First-principles data

When the S-Li pair (SN–LiAl) in wurtzite AlN (P6₃mc, #186) (charge +2, spin 3/2, about C3v symmetry, nucleus: Al with 4 N at 1.85 to 1.94 Å and 1 Li at 2.58 Å, 1.94 Å from the atom with the most spin, mean of 3 alike) is calculated with HSE (remark: the ground state is unsure; the isotropic part lacks core polarization), the isotropic ²⁷Al HFCC is -7.62 MHz and the axial part b of the aluminum-27 hyperfine interaction (A∥ = A_iso + 2b) is 0.87 MHz.